DFT results

Magnéli phase Ti4O7
functional: r2SCAN+D4
Ti spin magnetic moment ms: 0.36 μB

TiOBr in Pmmn, orthorhombic
functional: MS2
Ti spin magnetic moment ms: 0.67 μB

half-Heusler TiNiSb
functional: RPBE
Ti spin magnetic moment ms: 0.00 μB

CsCl-type TiCo
functional: AM05
Ti spin magnetic moment ms: 0.00 μB
Co spin magnetic moment ms: 0.00 μB

A15 Ti3Au
functional: BEEF-vdW
Ti spin magnetic moment ms: 0.00 μB